{"formula": "wurtzite InP", "sg": "P63mc", "case": "Ni substituting for In, 1 in 18", "xc": "LDA", "remark": "doubtful: it includes the strain energy of another functional's geometry", "substitution energy [eV]": 1.46}
{"formula": "HfGeO4", "sg": "I41/a", "case": "Ti substituting for Hf, 1 in 4", "xc": "r2SCAN", "remark": "doubtful", "substitution energy [eV]": 2.46}
{"formula": "VPt4", "sg": "C2/m, No. 12", "case": "W at the vanadium position (W_{V}), 1 in 6", "xc": "r2SCAN+SOC", "remark": "doubtful: it includes the strain energy of another functional's geometry", "substitution energy [eV]": 0.68}
{"formula": "Zr6PdSn2", "sg": "P31m, No. 157", "case": "Bi at the Sn position (Bi_{Sn}), 1 in 6", "xc": "r2SCAN+SOC", "remark": "doubtful: it includes the strain energy of another functional's geometry", "substitution energy [eV]": 0.35}
{"formula": "GeCu2O4", "sg": "Fddd", "case": "V substituting for Cu, 1 in 8", "xc": "r2SCAN", "substitution energy [eV]": -3.63}
{"formula": "La3Pt8Ni", "sg": "R-3m", "case": "Zr substituting for La (20-fold site), 1 in 12", "xc": "r2SCAN", "substitution energy [eV]": 2.01}
{"formula": "layered perovskite Sr2RuO4", "sg": "I4/mmm", "case": "Sc substituting for Sr, 1 in 10", "xc": "MACE-MPA-0 (machine-learned potential)", "substitution energy [eV]": -0.64}
{"formula": "Al5P4Sb", "sg": "Cm, No. 8", "case": "Zn at the Al position (Zn_{Al}) (site 5 of 5), 1 in 25", "xc": "PBEsol", "substitution energy [eV]": 0.49}
{"formula": "Ba3Ga5", "sg": "P63/mmc, No. 194", "case": "Y at the Ba position (Y_{Ba}) (18-fold site), 1 in 12", "xc": "HSE06", "substitution energy [eV]": 1.10}
{"formula": "TaMo3", "sg": "P4/nmm, No. 129", "case": "Ti at the Ta position (Ti_{Ta}), 1 in 8", "xc": "HSE06", "substitution energy [eV]": 0.07}
{"formula": "BaMgCu2", "sg": "R-3m, No. 166", "case": "Pb at the Mg position (Pb_{Mg}), 1 in 8", "xc": "PBEsol", "substitution energy [eV]": -0.17}
{"formula": "Mg6CdZnS8", "sg": "P4/mmm", "case": "Bi substituting for S (next to 6 Mg), 1 in 16", "xc": "vdW-DF2", "remark": "doubtful: it includes the strain energy of another functional's geometry", "substitution energy [eV]": 4.85}
{"formula": "W10GeSi5", "sg": "C2, No. 5", "case": "Cu at the Si position (Cu_{Si}) (next to 2 Ge and 8 W), 1 in 10", "xc": "HSE06", "substitution energy [eV]": 0.07}
{"formula": "Cu3NbS2Te2", "sg": "Cmm2, No. 35", "case": "Bi at the Te position (Bi_{Te}), 1 in 8", "xc": "LDA", "remark": "doubtful: it includes the strain energy of another functional's geometry", "substitution energy [eV]": 1.71}
{"formula": "KHgTlTe", "sg": "F-43m, No. 216", "case": "Bi at the Te position (Bi_{Te}), 1 in 8", "xc": "PBEsol", "substitution energy [eV]": 1.55}
{"formula": "Mo3S4", "sg": "R-3", "case": "O substituting for S (4-fold site), 1 in 16", "xc": "HSE06", "remark": "doubtful: it includes the strain energy of another functional's geometry", "substitution energy [eV]": -0.52}
{"formula": "SrMnCr2O8", "sg": "P-3, No. 147", "case": "Mo at the Cr position (Mo_{Cr}), 1 in 6", "xc": "r2SCAN", "remark": "not the ground state; doubtful", "substitution energy [eV]": -1.02}
{"formula": "BaZn5", "sg": "Cmcm, No. 63", "case": "Cd at the Zn position (Cd_{Zn}) (site 2 of 3), 1 in 20", "xc": "HSE06", "remark": "doubtful: it includes the strain energy of another functional's geometry", "substitution energy [eV]": 0.15}
{"formula": "post-perovskite MgGeO3", "sg": "Cmcm", "case": "Sn substituting for Mg, 1 in 6", "xc": "PBEsol", "substitution energy [eV]": 4.93}
{"formula": "CoI2O6", "sg": "P21, No. 4", "case": "N at the O position (N_{O}) (site 1 of 6), 1 in 24", "xc": "MS0", "remark": "doubtful: it includes the strain energy of another functional's geometry", "substitution energy [eV]": 4.30}
{"formula": "Ti3Zn3N", "sg": "Fd-3m, No. 227", "case": "In at the Zn position (In_{Zn}) (6-fold site), 1 in 12", "xc": "r2SCAN", "substitution energy [eV]": 0.56}
{"formula": "scheelite-type YVO4", "sg": "I41/a", "case": "Au substituting for V, 1 in 4", "xc": "r2SCAN", "remark": "doubtful", "substitution energy [eV]": 12.64}
{"formula": "Ca3RhZn3", "sg": "P-1, No. 2", "case": "Ga at the Zn position (Ga_{Zn}) (3-fold site), 1 in 12", "xc": "MACE-MPA-0 (machine-learned potential)", "substitution energy [eV]": -0.55}
{"formula": "Na3Ca3AlP4", "sg": "P63mc, No. 186", "case": "Si at the P position (Si_{P}) (4-fold site), 1 in 16", "xc": "LDA", "remark": "doubtful: it includes the strain energy of another functional's geometry", "substitution energy [eV]": 2.54}
{"formula": "paramontroseite VO2", "case": "La at the vanadium position (La_{V}), 1 in 8", "xc": "PBEsol", "substitution energy [eV]": -2.12}
{"formula": "K2H6CoP2O8", "sg": "C2/m", "case": "N substituting for O (2-fold site), 1 in 16", "xc": "GAM", "remark": "doubtful: it includes the strain energy of another functional's geometry", "substitution energy [eV]": 3.56}
{"formula": "beta-SeO2", "case": "Ti at the Se position (Ti_{Se}) (site 2 of 2), 1 in 8", "xc": "HSE06", "remark": "doubtful: it includes the strain energy of another functional's geometry", "substitution energy [eV]": -6.70}
{"formula": "Ta4MoSSe9", "sg": "Cm, No. 8", "case": "Sb at the Se position (Sb_{Se}) (site 9 of 9), 1 in 27", "xc": "HSE06+D3(BJ)", "remark": "doubtful: this method may have relaxed the cell to another structure than the given one", "substitution energy [eV]": 1.83}
{"formula": "Ni9Zn2Sb", "sg": "P4/mmm, No. 123", "case": "As at the Sb position (As_{Sb}), 1 in 4", "xc": "r2SCAN", "substitution energy [eV]": -0.16}
{"formula": "BiBr", "sg": "P-1, No. 2", "case": "Pb at the Bi position (Pb_{Bi}) (site 1 of 4), 1 in 16", "xc": "SevenNet-l3i5 (machine-learned potential)", "remark": "doubtful: it includes the strain energy of another functional's geometry", "substitution energy [eV]": -0.42}
{"formula": "Zr2Nb3Fe", "sg": "R-3m, No. 166", "case": "Ru at the Fe position (Ru_{Fe}), 1 in 4", "xc": "r2SCAN+rVV10", "substitution energy [eV]": -1.50}
{"formula": "stannite-type Cu2CdGeTe4", "case": "Pt at the Cd position (Pt_{Cd}), 1 in 4", "xc": "MACE-MPA-0 (machine-learned potential)", "substitution energy [eV]": 0.81}